Computed values

A Cl_O center in Sr2Ti3O8 (space group C2/m, monoclinic) (site 4i at 0.4 0 0.53, in the growth that favours it most) was studied in r2SCAN with HSE06 band edges (remark: further charges may be stable), where its defect formation energy at the valence band maximum (q = +1) equals -2.65 eV.
Within r2SCAN with HSE06 band edges, a P_Si center in wollastonite (calcium metasilicate) (space group P-1, triclinic) (site 2i at 0.23 0.11 0.31) is found to have an unpaired electron count at charge +1 of 0.00, an unpaired electron count at charge 0 of 1 and an unpaired electron count at charge -1 of 0.00.
S on As's site in Na3AsS3 (space group P213) was studied in HSE06, where its ε(+1/-1) − Ev equals 1.65 eV and its Ec − ε(+1/-1) equals 1.78 eV.
zircon-type YAsO4 (space group I41/amd) was studied in r²SCAN, where its energy above hull (E_hull) equals 0.0 meV per atom, its cohesive energy equals 5.68 eV atom⁻¹ and its density equals 4.81 g/cm^3. Experiment gives YAsO4 (I41/amd) a density of 4.87 g/cm³ (chernovite).
Within r²SCAN, a neutral Ti vacancy in Ti2C (space group Fd-3m) (Ti-rich) is found to have an energy of formation of 5.01 eV.
The (100) facet of YCoC2 (space group Amm2, orthorhombic) (outermost layer a half layer of Y, subsurface CoC2) was studied in r²SCAN, where its electron work function equals 2.28 eV.
P on In's site in In2AsP (space group I-42d) was studied in r2SCAN+rVV10 with HSE06 band edges, where its zero-phonon transition energy for hole capture by the q = +1 defect equals 0.62 eV, its Franck–Condon relaxation energy on hole trapping by the +1 charge state equals 0.23 eV, its mean phonon energy of the q → q + 1 hole-capture transition with q = +1 equals 25 meV, its lower bound on the Huang–Rhys factor S for hole capture in charge state +1 equals 8.9, its classical activation barrier to radiationless hole capture at a centre of charge +1 equals 0.17 eV and its free-to-bound emission peak (radiative hole capture, initial q = +1) equals 0.40 eV.
The (010) facet of orthorhombic perovskite barium plutonate (outermost layer BaO, subsurface O, from the bulk band edges) was studied in r²SCAN, where its ionization potential (IP) equals 2.06 eV.